With transition-state theory on r2SCAN+rVV10, we obtain for the reaction HfI4 → HfI3* + I* at a full inhibitor layer of ethanol (bound by EtOH → C2H5O* + ½ H2; 5.7 per nm²) on clean (0001) facet of Ru (1.57 nm² cell, gas at 10 Pa) (remark: not checked against measurements; a product has no bond to the surface, and might desorb; from a constrained structure, not a true saddle; includes a rearrangement of the surface; other bonds change too; the inhibitors move aside, over an unknown barrier; the top may be a constrained point on the way into the layer; with estimated vibrations) a log10 of the net turnover frequency in s⁻¹ at 150 °C, neglecting competing reactions of -7.8, a log10 of the net turnover frequency in s⁻¹ at 250 °C, neglecting competing reactions of -6.5 and a log10 of the net turnover frequency in s⁻¹ at 350 °C, neglecting competing reactions of -5.5. Calculations on the reaction Ge2H6 → Ge2H5* + H* (with the H going to the surface's O, opening one of the surface's Si-O bonds) on amorphous SiO2 dried to 1.4 free OH per nm², with strained Si atoms exposed (1.45 nm² cell, gas at 10 Pa) with transition-state theory on HSE06-D3(BJ)//r2SCAN+rVV10 (remark: r2SCAN+rVV10 missed its lab check on sticking probabilities; one patch of a glass that a learned potential made; the slab has a lower form) yield a log10 of the net turnover frequency in s⁻¹ at 150 °C, neglecting competing reactions of -7.9, a log10 of the net turnover frequency in s⁻¹ at 250 °C, neglecting competing reactions of -6.2, a log10 of the net turnover frequency in s⁻¹ at 350 °C, neglecting competing reactions of -5.1 and a log10 of the net turnover frequency in s⁻¹ at 450 °C, neglecting competing reactions of -4.2. With transition-state theory on r2SCAN+rVV10, we obtain for the reaction O-H* + MoO2Cl2 → O-MoO2Cl* + HCl at a full inhibitor layer of butanethiol (bound by BuSH + OH* → C4H9S* + H2O; 2.7 per nm²), less one molecule per cell, on OH-terminated amorphous TiO2 (4.1 OH nm⁻²) (1.46 nm² cell, gas at 10 Pa) (remark: not checked against measurements; one patch of a glass that a learned potential made; with estimated vibrations) a log10 of the net turnover frequency in s⁻¹ at 250 °C, neglecting competing reactions of 1.9, a log10 of the net turnover frequency in s⁻¹ at 400 °C, neglecting competing reactions of 2.0 and a log10 of the net turnover frequency in s⁻¹ at 550 °C, neglecting competing reactions of 1.5. With transition-state theory on optB88-vdW//r2SCAN+rVV10, we obtain for the reaction O-H* + Mo(NtBu)2(NMe2)2 → O-Mo(NtBu)(NHtBu)(NMe2)2* (Mo(NtBu)2(NMe2)2 = bis(tert-butylimido)bis(dimethylamido)molybdenum) on amorphous Ta2O5 with 4.7 OH per nm² (1.27 nm² cell, gas at 10 Pa) (remark: r2SCAN+rVV10 missed its lab check on sticking probabilities; a lower, reacted state exists; crowded by its periodic images; one patch of a glass that a learned potential made; the product can fall back, so it assumes a further step that takes 1 s; the slab has a lower form; with estimated vibrations) a log10 of the net turnover frequency in s⁻¹ at 150 °C, neglecting competing reactions of 0.0, a log10 of the net turnover frequency in s⁻¹ at 250 °C, neglecting competing reactions of -0.1, a log10 of the net turnover frequency in s⁻¹ at 350 °C, neglecting competing reactions of -2.0 and a log10 of the net turnover frequency in s⁻¹ at 450 °C, neglecting competing reactions of -4.2. With transition-state theory on rev-vdW-DF2//r2SCAN+rVV10, we obtain for the reaction Ru(tmm)(CO)3 → C7H5O3Ru* + H* (by C-H scission; Ru(tmm)(CO)3 = tricarbonyl(trimethylenemethane)ruthenium) at a full inhibitor layer of acetylacetone (enol) (bound by Hacac → C5H7O2* + ½ H2; 3.3 per nm²), less one molecule per cell, on clean (110) facet of Mo (1.54 nm² cell, gas at 10 Pa) (remark: not checked against measurements; assumes that the H is carried off; with estimated vibrations) a log10 of the net turnover frequency in s⁻¹ at 150 °C, neglecting competing reactions of -4.6, a log10 of the net turnover frequency in s⁻¹ at 250 °C, neglecting competing reactions of -4.4 and a log10 of the net turnover frequency in s⁻¹ at 350 °C, neglecting competing reactions of -4.1. Calculations on the reaction CoCp2 → C10H9Co* + H* (by C-H scission; CoCp2 = bis(cyclopentadienyl)cobalt) at a full inhibitor layer of aniline (bound by aniline → C6H6N* + ½ H2; 5.4 per nm²) on bare Cu(111) (1.48 nm² cell, gas at 10 Pa) with transition-state theory on r2SCAN+rVV10 (remark: not checked against measurements; a structure isn't fully relaxed; a surface atom is drawn up, over an unknown barrier; from a constrained structure, not a true saddle; the final products' energy is unknown; with estimated vibrations) yield a log10 of the net turnover frequency in s⁻¹ at 150 °C, neglecting competing reactions of -30.2, a log10 of the net turnover frequency in s⁻¹ at 250 °C, neglecting competing reactions of -24.6 and a log10 of the net turnover frequency in s⁻¹ at 350 °C, neglecting competing reactions of -20.9. Calculations on the reaction WCl5 → WCl4* + Cl* at a full inhibitor layer of bis(dimethylamino)dimethylsilane (bound by SiMe2(NMe2)2 → SiC4H12N* + C2H6N*; 1.3 per nm²), less one molecule per cell, on clean (110) facet of W (1.48 nm² cell, gas at 10 Pa) with transition-state theory on r2SCAN+rVV10 (remark: not checked against measurements; from a constrained structure, not a true saddle; other bonds change too; with estimated vibrations) yield a log10 of the net turnover frequency in s⁻¹ at 250 °C, neglecting competing reactions of 4.1, a log10 of the net turnover frequency in s⁻¹ at 400 °C, neglecting competing reactions of 4.0 and a log10 of the net turnover frequency in s⁻¹ at 550 °C, neglecting competing reactions of 4.0. With transition-state theory on rev-vdW-DF2//r2SCAN+rVV10, we obtain for the reaction O-H* + MoO2Cl2 → O-MoO2Cl* + HCl at a full inhibitor layer of (dimethylamino)trimethylsilane (bound by SiMe3(NMe2) + H* → SiC3H9* + C2H7N; 2.0 per nm²) on β-Si3N4(0001) slab carrying 6.0 OH and 6.0 NH surface groups per nm² (1.50 nm² cell, gas at 10 Pa) (remark: not checked against measurements; from a constrained structure, not a true saddle; the slab has a lower form; with estimated vibrations) a log10 of the net turnover frequency in s⁻¹ at 250 °C, neglecting competing reactions of -10.0, a log10 of the net turnover frequency in s⁻¹ at 400 °C, neglecting competing reactions of -7.9 and a log10 of the net turnover frequency in s⁻¹ at 550 °C, neglecting competing reactions of -6.4. With transition-state theory on optB88-vdW//r2SCAN+rVV10, we obtain for the reaction MoCl5 → MoCl4* + Cl* at a full inhibitor layer of butylphosphonic acid (bound by BuPO3H2 + OH* → PC4H10O3* + H2O; 1.4 per nm²) on OH-terminated a-WO3 (4.1 OH/nm²) as a model for tungsten native oxide (1.46 nm² cell, gas at 10 Pa) (remark: not checked against measurements; from a constrained structure, not a true saddle; in the adsorbed product the ligand only bridges to the surface; one patch of a glass that a learned potential made; the product can fall back, so it assumes a further step that takes 1 s; with estimated vibrations) a log10 of the net turnover frequency in s⁻¹ at 250 °C, neglecting competing reactions of -7.7, a log10 of the net turnover frequency in s⁻¹ at 400 °C, neglecting competing reactions of -9.0 and a log10 of the net turnover frequency in s⁻¹ at 550 °C, neglecting competing reactions of -9.8. Calculations on the reaction O-H* + Hf(NMe2)4 → O-Hf(NMe2)3* + HNMe2 (Hf(NMe2)4 = tetrakis(dimethylamido)hafnium) at a full inhibitor layer of acetylacetone (enol) (bound by Hacac + OH* → C5H7O2* + H2O; 3.3 per nm²), less one molecule per cell, on amorphous HfO2 with 6.7 OH per nm² (1.19 nm² cell, gas at 10 Pa) with transition-state theory on HSE06-D3(BJ)//r2SCAN+rVV10 (remark: not checked against measurements; a surface atom is drawn up, over an unknown barrier; an unconfirmed saddle; one patch of a glass that a learned potential made; with estimated vibrations) yield a log10 of the net turnover frequency in s⁻¹ at 150 °C, neglecting competing reactions of -14.9, a log10 of the net turnover frequency in s⁻¹ at 250 °C, neglecting competing reactions of -13.3 and a log10 of the net turnover frequency in s⁻¹ at 350 °C, neglecting competing reactions of -12.1. With transition-state theory on rev-vdW-DF2//r2SCAN+rVV10, we obtain for the reaction [C4H9S]* + HfCl4 → Cl* + [C4H9S]HfCl3 at a full inhibitor layer of butanethiol (bound by BuSH + OH* → C4H9S* + H2O; 3.0 per nm²) on hydroxylated monoclinic ZrO2(-111) with 4.5 bridging OH nm⁻² (1.33 nm² cell, gas at 10 Pa) (remark: not checked against measurements; no saddle was found; the adsorbed product is only the whole precursor, with a bridging ligand; the products lie above the transition state; with estimated vibrations) a log10 of the net turnover frequency in s⁻¹ at 150 °C, neglecting competing reactions of -14.1, a log10 of the net turnover frequency in s⁻¹ at 250 °C, neglecting competing reactions of -7.6 and a log10 of the net turnover frequency in s⁻¹ at 350 °C, neglecting competing reactions of -3.2. With transition-state theory on r2SCAN+rVV10, we obtain for the reaction WF6 → WF6* (between the inhibitors) at a full inhibitor layer of aniline (bound by aniline → C6H6N* + ½ H2; 4.5 per nm²), less one molecule per cell, on clean TiN(100) (1.78 nm² cell, gas at 10 Pa) (remark: not checked against measurements; from a constrained structure, not a true saddle; the adsorbed precursor is ionized, so this holds only at about one per cell; the top may be a constrained point on the way into the layer; with estimated vibrations) a log10 of the net turnover frequency in s⁻¹ at 250 °C, neglecting competing reactions of 3.8, a log10 of the net turnover frequency in s⁻¹ at 400 °C, neglecting competing reactions of 3.1 and a log10 of the net turnover frequency in s⁻¹ at 550 °C, neglecting competing reactions of 2.3.